compound & case & theory & remark & infrared intensity I$_⊥$ (per cell, field perpendicular to the surface plane) [km/mol] \\
\hline
amorphous HfO$_2$ with 6.7 OH/nm² & band of the bend of OH bonded to Hf (one mode per cell) at the reacting site before the step O-H* + HfCl4 → O-HfCl3* + HCl, cell area 1.2 nm² & GGA-PBEsol & not checked against measurements; one small patch, and a learned potential made the glass & 8.5 \\